Calculated properties

Q: What does GGA-PBEsol give for orthorhombic W₃Mo₂ (010) (Fmmm) (t_film = 6.7 Å)?
A: The mean nearest-neighbour distance is 2.661 angstrom, the slab thickness d between the centres of the outermost atoms is 4.305 angstrom and the smallest interatomic separation is 2.656 angstrom.

Q: What does GGA-PBE give for the (110) face of stishovite (SiO₂) (t_film = 6.0 Å)?
A: The mean nearest-neighbour distance is 1.709 angstrom, the slab thickness d between the centres of the outermost atoms is 5.537 angstrom and the smallest interatomic separation is 1.668 angstrom.

Task: estimate the GGA-PBEsol result for orthorhombic YAlSi (110) (Cmcm) (t_film = 11.1 Å).
Answer: mean nearest-neighbour distance 2.702 angstrom, slab thickness d between the centres of the outermost atoms 10.39 angstrom and smallest interatomic separation 2.593 angstrom

Task: estimate the GGA-PBEsol result for the (110) surface of NbP (I41md) (12.9 Å film).
Answer: mean nearest-neighbour distance 2.476 angstrom, slab thickness d between the centres of the outermost atoms 11.81 angstrom and smallest interatomic separation 2.377 angstrom

Q: What does GGA-PBEsol give for orthorhombic GeSi₄C (010) (Imm2) (t_film = 5.5 Å)?
A: The mean nearest-neighbour distance is 2.118 angstrom, the slab thickness d between the centres of the outermost atoms is 4.574 angstrom and the smallest interatomic separation is 1.878 angstrom.

Task: estimate the PBE+D3(BJ) result for an atomically thin sheet of trigonal VS₂ (P-3m1) (3 layers thick).
Answer: mean nearest-neighbour distance 2.332 angstrom, out-of-plane distance between the outermost atoms 14.17 angstrom and mean layer spacing 5.608 angstrom

Q: What does DFT-LDA give for the (11-20) surface of MgHgSe2 (P3m1) (8.5 Å film)?
A: The mean nearest-neighbour distance is 2.527 angstrom, the slab thickness d between the centres of the outermost atoms is 6.905 angstrom and the smallest interatomic separation is 2.486 angstrom.

Q: What does GGA-PBEsol give for delafossite PdCoO₂ (11-20) (t_film = 4.2 Å)?
A: The mean nearest-neighbour distance is 1.856 angstrom, the slab thickness d between the centres of the outermost atoms is 2.758 angstrom and the smallest interatomic separation is 1.814 angstrom.

Task: estimate the GGA-PBEsol result for beta-Co (111) (t_film = 8.0 Å).
Answer: mean nearest-neighbour distance 2.389 angstrom, slab thickness d between the centres of the outermost atoms 5.906 angstrom and smallest interatomic separation 2.389 angstrom

Task: estimate the rev-vdW-DF2 result for an atomically thin sheet of monoclinic CrPS₄ (C2/m) (2 layers thick).
Answer: mean nearest-neighbour distance 2.115 angstrom, out-of-plane distance between the outermost atoms 9.777 angstrom and mean layer spacing 6.114 angstrom

Task: estimate the GGA-PBEsol result for trigonal ZrV₂N₃ (10-10) (P-3m1) (t_film = 10.4 Å).
Answer: mean nearest-neighbour distance 1.983 angstrom, slab thickness d between the centres of the outermost atoms 9.325 angstrom and smallest interatomic separation 1.834 angstrom

Q: What does GGA-PBE give for orthorhombic TiSi₂ (010) (Immm) (t_film = 11.9 Å)?
A: The mean nearest-neighbour distance is 2.627 angstrom, the slab thickness d between the centres of the outermost atoms is 10.32 angstrom and the smallest interatomic separation is 2.576 angstrom.

Task: estimate the DFT-LDA result for the (11-20) surface of NiZnGaBi (P3m1) (4.1 Å film).
Answer: mean nearest-neighbour distance 2.371 angstrom, slab thickness d between the centres of the outermost atoms 3.152 angstrom and smallest interatomic separation 2.251 angstrom

Q: What does GGA-PBEsol give for monoclinic Zr₄CN₃ (010) (C2/m) (t_film = 6.4 Å)?
A: The mean nearest-neighbour distance is 2.145 angstrom, the slab thickness d between the centres of the outermost atoms is 4.710 angstrom and the smallest interatomic separation is 2.070 angstrom.

Task: estimate the r2SCAN meta-GGA result for the (11-20) surface of WMoC2 (P-6m2) (4.3 Å film).
Answer: mean nearest-neighbour distance 2.077 angstrom, slab thickness d between the centres of the outermost atoms 2.706 angstrom and smallest interatomic separation 2.035 angstrom

Q: What does GGA-PBE give for hcp Cs (0001) (t_film = 8.8 Å)?
A: The mean nearest-neighbour distance is 5.463 angstrom, the slab thickness d between the centres of the outermost atoms is 4.424 angstrom and the smallest interatomic separation is 5.463 angstrom.

Q: What does GGA-PBE give for the (10-10) surface of HfNbAlC (P-3m1) (11.1 Å film)?
A: The mean nearest-neighbour distance is 2.348 angstrom, the slab thickness d between the centres of the outermost atoms is 9.847 angstrom and the smallest interatomic separation is 2.130 angstrom.

Task: estimate the r2SCAN meta-GGA result for tetragonal Ba₂SnPbO₆ (100) (I4/m) (t_film = 11.8 Å).
Answer: mean nearest-neighbour distance 2.165 angstrom, slab thickness d between the centres of the outermost atoms 11.33 angstrom and smallest interatomic separation 1.948 angstrom

Q: What does r2SCAN meta-GGA give for wurtzite ZnS (11-20) (P6₃mc) (t_film = 3.8 Å)?
A: The mean nearest-neighbour distance is 2.244 angstrom, the slab thickness d between the centres of the outermost atoms is 2.146 angstrom and the smallest interatomic separation is 2.244 angstrom.

Q: What does GGA-PBEsol give for the (001) surface of CoNi2Si6 (Immm) (22.6 Å film)?
A: The mean nearest-neighbour distance is 2.296 angstrom, the slab thickness d between the centres of the outermost atoms is 20.81 angstrom and the smallest interatomic separation is 2.244 angstrom.

Q: What does GGA-PBEsol give for a slab cut parallel to the (10-10) plane of BaCl₂ (~14 Å thick, outermost Cl replaced by I)?
A: The mean nearest-neighbour distance is 3.088 angstrom, the out-of-plane distance between the outermost atoms is 13.65 angstrom and the nearest-neighbor distance between a substituted site and the rest of the film is 3.323 angstrom.

Task: estimate the GGA-PBEsol result for the (001) surface of TaW2 (Fmmm) (13.5 Å film).
Answer: mean nearest-neighbour distance 2.713 angstrom, slab thickness d between the centres of the outermost atoms 11.17 angstrom and smallest interatomic separation 2.700 angstrom

Task: estimate the GGA-PBEsol result for the (100) surface of rutile MoO2 (P42/mnm) (11.5 Å film).
Answer: mean nearest-neighbour distance 1.939 angstrom, slab thickness d between the centres of the outermost atoms 11.21 angstrom and smallest interatomic separation 1.866 angstrom

Q: What does r2SCAN meta-GGA give for the (100) surface of perovskite BaZrS3 (Pnma) (3.5 Å film)?
A: The mean nearest-neighbour distance is 2.581 angstrom, the slab thickness d between the centres of the outermost atoms is 2.201 angstrom and the smallest interatomic separation is 2.414 angstrom.